Simulation summary

We ran TASK on V_Ge near the interface of Si0.75Ge0.25 grown pseudomorphically on Si(001) (0.7 Å into the Si0.75Ge0.25 from interface 1, site bonded to 4 Si) (remark: one site in one model; the defect moves or rebonds away from this site; a nearby site is lower; a lower state of another sort isn't counted; the same calculation in HSE06 missed its lab check) and found that its transition level above valence band of Si0.75Ge0.25 (0/-1) is 0.05 eV.
We ran TASK on a regular Si-Si bond near the interface of SiO2 on Si0.75Ge0.25(001) strained to Si (1.4 Å into the Si0.75Ge0.25 from interface 1, at a site bonded to 1 O + 3 Si) (remark: one site in one model; one charge is only metastable; the same calculation in HSE06 missed its lab check) and found that its transition level above valence band of Si0.75Ge0.25 (+2/0) is -1.33 eV.
When a Si vacancy near the interface of HfO2/SiO2 on Si0.75Ge0.25(001) strained to Si (1.7 Å into the Si0.75Ge0.25 from interface 1, the upper (001) face of Si0.75Ge0.25 against SiO2, at a site bonded to 1 Ge + 3 Si) is calculated with HISS (remark: one site in one model; one charge is only metastable; a nearby site is lower; a lower state of another sort isn't counted; includes a wider rearrangement of the stack; not converged with the cell's size; an unsure charge correction; the same calculation in HSE06 missed its lab check), the transition level above valence band of Si0.75Ge0.25 (-2/-4) is -0.25 eV.